| compound | symmetry | system | theory | result |
|---|---|---|---|---|
| GaCrSe3 | #9 | - | PBEsol+DMFT | largest long-lived d-shell local moment in the paramagnetic state 3.245 μ_B; largest unscreened (instantaneous) d-shell local moment 3.443 μ_B |
| ordered Sn0.375Ge0.25Si0.375 | #25 | neutral Sn on the Ge site (Sn_Ge) (site 1 of 2), supercell size: 32 atoms, reference: pure elements | SevenNet-l3i5 (machine-learned potential) | defect formation enthalpy ΔHf 0.13 eV |